Computed values

[r²SCAN+U and HSE06] vanadyl molybdate [Cm, #8] (remark: signs depend on the cell's orientation): piezoelectric stress coefficient (e11) = 1.18 C/m², piezoelectric stress coefficient (e12) = 0.67 C/m², piezoelectric stress coefficient (e13) = 1.23 C/m², piezoelectric stress coefficient (e15) = -0.92 C/m², piezoelectric stress coefficient (e24) = 0.08 C/m², piezoelectric stress coefficient (e26) = 1.44 C/m²
[DFT-r2SCAN] ZnBe3O4 [I-42m, #121] (remark: signs depend on the cell's orientation): piezoelectric stress coefficient (e14) = -0.25 C/m², piezoelectric stress coefficient (e36) = -0.30 C/m²
[r²SCAN+rVV10 and r²SCAN] wurtzite cadmium sulfide (remark: signs depend on the cell's orientation): piezoelectric stress coefficient (e15) = -0.22 C/m², piezoelectric stress coefficient (e31) = -0.27 C/m², piezoelectric stress coefficient (e33) = 0.50 C/m² [expt.: piezoelectric coefficient e15 -0.21 C/m² (wurtzite, computed from measured d and elastic constants), piezoelectric coefficient e31 -0.24 C/m² (hexagonal, class 6mm), piezoelectric coefficient e33 0.44 C/m² (298 K)]
[r²SCAN+rVV10 and r²SCAN] CaNb2F12 [C2, #5] (remark: signs depend on the cell's orientation): piezoelectric stress coefficient (e14) = 0.06 C/m², piezoelectric stress coefficient (e16) = 0.05 C/m², piezoelectric stress coefficient (e21) = 0.06 C/m², piezoelectric stress coefficient (e22) = -0.06 C/m², piezoelectric stress coefficient (e23) = -0.01 C/m², piezoelectric stress coefficient (e25) = -0.10 C/m²
[DFT-r2SCAN] ZrTi2O6 [P1, #1] (remark: signs depend on the cell's orientation): piezoelectric stress coefficient (e31) = -0.05 C/m², piezoelectric stress coefficient (e32) = 0.15 C/m², piezoelectric stress coefficient (e33) = -0.05 C/m², piezoelectric stress coefficient (e34) = 0.09 C/m², piezoelectric stress coefficient (e35) = -0.14 C/m², piezoelectric stress coefficient (e36) = 0.06 C/m²
[r²SCAN+rVV10 and r²SCAN] ordered CuGaTe1.5Se0.5 [C2, #5] (remark: signs depend on the cell's orientation): piezoelectric stress coefficient (e14) = -0.06 C/m², piezoelectric stress coefficient (e16) = 0.08 C/m², piezoelectric stress coefficient (e21) = 0.10 C/m², piezoelectric stress coefficient (e22) = 0.00 C/m², piezoelectric stress coefficient (e23) = -0.04 C/m², piezoelectric stress coefficient (e25) = -0.06 C/m²
[r²SCAN+rVV10 and r²SCAN] SiAs4Se8 [F-43m, #216] (remark: signs depend on the cell's orientation): piezoelectric stress coefficient (e14) = -0.28 C/m²
[r²SCAN and HSE06] Cr2VS4 [Cm, #8] (remark: signs depend on the cell's orientation): piezoelectric stress coefficient (e11) = 0.19 C/m², piezoelectric stress coefficient (e12) = 0.00 C/m², piezoelectric stress coefficient (e13) = -0.32 C/m², piezoelectric stress coefficient (e15) = -0.38 C/m², piezoelectric stress coefficient (e24) = -0.14 C/m², piezoelectric stress coefficient (e26) = 0.04 C/m²
[r²SCAN+rVV10 and r²SCAN] BaAu2SnS4 [C2221, #20] (remark: signs depend on the cell's orientation): piezoelectric stress coefficient (e14) = 0.05 C/m², piezoelectric stress coefficient (e25) = 0.06 C/m², piezoelectric stress coefficient (e36) = -0.07 C/m²
[r²SCAN+rVV10 and r²SCAN] AgCdInS3 [Cm, #8] (remark: signs depend on the cell's orientation): piezoelectric stress coefficient (e31) = -0.09 C/m², piezoelectric stress coefficient (e32) = 0.26 C/m², piezoelectric stress coefficient (e33) = -0.19 C/m², piezoelectric stress coefficient (e35) = -0.22 C/m²
[DFT-r2SCAN] SmZrF7 [P21, #4] (remark: signs depend on the cell's orientation): piezoelectric stress coefficient (e14) = -0.04 C/m², piezoelectric stress coefficient (e16) = 0.23 C/m², piezoelectric stress coefficient (e21) = 0.12 C/m², piezoelectric stress coefficient (e22) = 0.17 C/m², piezoelectric stress coefficient (e23) = 0.03 C/m², piezoelectric stress coefficient (e25) = -0.05 C/m²
[r²SCAN+U and HSE06] Mg2VWO6 [P1, #1] (remark: signs depend on the cell's orientation): piezoelectric stress coefficient (e31) = 0.51 C/m², piezoelectric stress coefficient (e32) = 0.17 C/m², piezoelectric stress coefficient (e33) = -0.45 C/m², piezoelectric stress coefficient (e34) = -0.31 C/m², piezoelectric stress coefficient (e35) = -0.25 C/m², piezoelectric stress coefficient (e36) = 0.16 C/m²
[r²SCAN+rVV10 and r²SCAN] selenium disulfide [P1, #1] (remark: signs depend on the cell's orientation): piezoelectric stress coefficient (e11) = 0.03 C/m², piezoelectric stress coefficient (e12) = 0.08 C/m², piezoelectric stress coefficient (e13) = 0.02 C/m², piezoelectric stress coefficient (e14) = -0.02 C/m², piezoelectric stress coefficient (e15) = 0.00 C/m², piezoelectric stress coefficient (e16) = 0.03 C/m²
[DFT-r2SCAN] ordered CuIn0.5Al0.5SeS [C2, #5] (remark: signs depend on the cell's orientation): piezoelectric stress coefficient (e34) = 0.15 C/m², piezoelectric stress coefficient (e36) = -0.03 C/m²
[r²SCAN+rVV10 and r²SCAN] HfP2S6 [R3, #146] (remark: signs depend on the cell's orientation): piezoelectric stress coefficient (e11) = 0.00 C/m², piezoelectric stress coefficient (e14) = 0.01 C/m², piezoelectric stress coefficient (e15) = 0.02 C/m², piezoelectric stress coefficient (e22) = 0.06 C/m², piezoelectric stress coefficient (e31) = 0.00 C/m², piezoelectric stress coefficient (e33) = 0.00 C/m²
[r²SCAN+U and HSE06] Na2Mn2O3 [P43212] (remark: signs depend on the cell's orientation): piezoelectric stress coefficient (e14) = 0.01 C/m²
[r²SCAN+U and HSE06] Ba3Mo2O8 [C2, #5] (remark: signs depend on the cell's orientation): piezoelectric stress coefficient (e34) = -0.35 C/m², piezoelectric stress coefficient (e36) = -0.19 C/m²
[DFT-r2SCAN] BaAl2Sb2O7 [R32] (remark: signs depend on the cell's orientation): piezoelectric stress coefficient (e11) = -0.26 C/m², piezoelectric stress coefficient (e14) = -0.04 C/m²
[r²SCAN+U and HSE06] ZnCoAl4O8 [F-43m, #216] (remark: signs depend on the cell's orientation): piezoelectric stress coefficient (e14) = -0.02 C/m²
[r²SCAN+U and HSE06] Mn2TiSnO6 [R3, #146] (remark: signs depend on the cell's orientation): piezoelectric stress coefficient (e11) = 0.27 C/m², piezoelectric stress coefficient (e14) = 0.03 C/m², piezoelectric stress coefficient (e15) = 0.63 C/m², piezoelectric stress coefficient (e22) = 0.44 C/m², piezoelectric stress coefficient (e31) = 0.36 C/m², piezoelectric stress coefficient (e33) = 1.55 C/m²
[DFT-r2SCAN] SrZrSi2O7 [C2, #5] (remark: signs depend on the cell's orientation): piezoelectric stress coefficient (e34) = -0.73 C/m², piezoelectric stress coefficient (e36) = -0.20 C/m²
[r²SCAN+rVV10 and r²SCAN] In3AsSe3 [Cm, #8] (remark: signs depend on the cell's orientation): piezoelectric stress coefficient (e11) = 0.20 C/m², piezoelectric stress coefficient (e12) = 0.06 C/m², piezoelectric stress coefficient (e13) = -0.06 C/m², piezoelectric stress coefficient (e15) = 0.12 C/m², piezoelectric stress coefficient (e24) = 0.11 C/m², piezoelectric stress coefficient (e26) = 0.03 C/m²
[DFT-r2SCAN] ordered Mg0.25Zn0.75O [Cm, #8] (remark: signs depend on the cell's orientation): piezoelectric stress coefficient (e11) = -0.62 C/m², piezoelectric stress coefficient (e12) = 0.57 C/m², piezoelectric stress coefficient (e13) = -0.04 C/m², piezoelectric stress coefficient (e15) = -0.86 C/m², piezoelectric stress coefficient (e24) = 0.22 C/m², piezoelectric stress coefficient (e26) = 0.43 C/m²
[r²SCAN+U+rVV10 and HSE06] NH4V(NH3)O(PO4) [P21, #4] (remark: signs depend on the cell's orientation): piezoelectric stress coefficient (e14) = 0.06 C/m², piezoelectric stress coefficient (e16) = -0.17 C/m², piezoelectric stress coefficient (e21) = -0.26 C/m², piezoelectric stress coefficient (e22) = -0.15 C/m², piezoelectric stress coefficient (e23) = -0.13 C/m², piezoelectric stress coefficient (e25) = 0.00 C/m²